* gaseous Sn(CH2tBu)Cl3, name: trichloro(neopentyl)tin: binary-encounter-Bethe (BEB) theory on G0W0 levels//ωB97X-D3(BJ) (remark: not checked against measurements) total electron-impact ionization cross section at 12 eV 0.238 Å², total electron-impact ionization cross section at 15 eV 3.36 Å², total electron-impact ionization cross section at 20 eV 10.1 Å², total electron-impact ionization cross section at 30 eV 19.4 Å², total electron-impact ionization cross section at 50 eV 26.6 Å², total electron-impact ionization cross section at 70 eV 27.8 Å²
* gaseous NH2OH, name: hydroxylamine: binary-encounter-Bethe (BEB) theory on G0W0 levels//ωB97X-D3(BJ) (remark: not checked against measurements) total electron-impact ionization cross section at 12 eV 0.112 Å², total electron-impact ionization cross section at 15 eV 0.532 Å², total electron-impact ionization cross section at 20 eV 1.38 Å², total electron-impact ionization cross section at 30 eV 2.86 Å², total electron-impact ionization cross section at 50 eV 4.31 Å², total electron-impact ionization cross section at 70 eV 4.77 Å²
* gaseous RuO2Cl2, name: dichlorodioxoruthenium: binary-encounter-Bethe (BEB) theory on Hartree-Fock orbitals with an ωB97M-V threshold (remark: not checked against measurements; its ionization threshold is unsure) total electron-impact ionization cross section at 12 eV 0.122 Å², total electron-impact ionization cross section at 15 eV 0.887 Å², total electron-impact ionization cross section at 20 eV 3.24 Å²
* gaseous Me2SO2, name: dimethyl sulfone: binary-encounter-Bethe (BEB) theory on G0W0 levels//ωB97X-D3(BJ) (remark: not checked against measurements) total electron-impact ionization cross section at 12 eV 0.101 Å², total electron-impact ionization cross section at 15 eV 0.858 Å², total electron-impact ionization cross section at 20 eV 3.13 Å², total electron-impact ionization cross section at 30 eV 7.02 Å², total electron-impact ionization cross section at 50 eV 10.7 Å², total electron-impact ionization cross section at 70 eV 11.7 Å²